{"compound": "HfSnS₃Te", "space_group": "No. 156", "method": "HSE06", "calculated energy gap [eV]": 0.0}
{"compound": "CuIn₄AlTe₈", "space_group": "No. 111", "method": "mBEEF", "calculated energy gap [eV]": 0.7}
{"compound": "ZnRuGa", "space_group": "No. 47", "method": "HSE06", "calculated energy gap [eV]": 0.0}
{"compound": "KMg₄Bi₃", "space_group": "No. 166", "method": "LDA", "calculated energy gap [eV]": 0.0}
{"compound": "BaCaHgSb₂", "space_group": "No. 36", "method": "PBE0", "calculated energy gap [eV]": 1.2}
{"compound": "Ir₂PdGa", "space_group": "No. 123", "system": "on the lattice of Ir2NiGa", "method": "PBEsol+DMFT", "calculated energy gap [eV]": 0.0}
{"compound": "CdHg3Zn2S6", "space_group": "P3m1", "method": "HSE06", "calculated energy gap [eV]": 1.2}
{"compound": "In₄GaP₅", "space_group": "No. 82", "method": "HLE17", "calculated energy gap [eV]": 1.1, "observed": "Ga0.2In0.8P (alloy, F-43m): band gap = 1.54 eV (single crystal, 300 K, direct, absorption)"}